Calculated properties

At the r2SCAN+rVV10 level, a full inhibitor layer of butylsilane (bound by SiH3(nBu) → SiC4H10* + H2) on bare Ru(0001) (1.57 nm² cell, 6.3 molecules per nm²) (remark: some protons have moved) shows a diameter of the widest opening once the most weakly held molecule is removed of 0.6 Å, a fraction of the surface covered by the molecules' van der Waals spheres of 1, a diameter of the widest opening of 0.0 Å and a mean height of the molecules' top atoms above the surface of 7.8 Å.
According to r2SCAN+rVV10, a full inhibitor layer of acetone (bound by acetone → C3H5O* + ½ H2) on clean Cu(111) surface (1.48 nm² cell, 4.7 molecules per nm²) (remark: the full layer is unfavourable at 200 °C and 100 Pa) has a diameter of the widest opening once the most weakly held molecule is removed of 2.9 Å, a fraction of the surface covered by the molecules' van der Waals spheres of 0.97, a diameter of the widest opening of 0.9 Å and a mean height of the molecules' top atoms above the surface of 4.5 Å.
At the r2SCAN+rVV10 level, a full inhibitor layer of butylamine (bound by BuNH2 → C4H10N* + ½ H2) on clean TiN(100) surface (1.78 nm² cell, 5.6 molecules per nm²) shows a diameter of the widest opening once the most weakly held molecule is removed of 2.0 Å, a fraction of the surface covered by the molecules' van der Waals spheres of 1, a diameter of the widest opening of 0.0 Å and a mean height of the molecules' top atoms above the surface of 7.4 Å.
At the r2SCAN+rVV10 level, a full inhibitor layer of ethanol (bound by EtOH → C2H5O* + H*, opening a bond of the surface) on methylated amorphous SiO$_2$ as a model for SiOCH, with 2.8 Si–CH$_3$ nm⁻² and 1.4 OH nm⁻² (1.45 nm² cell, 3.4 molecules per nm²) (remark: one patch of a glass that a learned potential made; sensitive to the site; the slab may have a lower form; this layer may not form) shows a diameter of the widest opening once the most weakly held molecule is removed of 4.1 Å, a fraction of the surface covered by the molecules' van der Waals spheres of 0.60, a diameter of the widest opening of 4.0 Å and a mean height of the molecules' top atoms above the surface of 2.4 Å.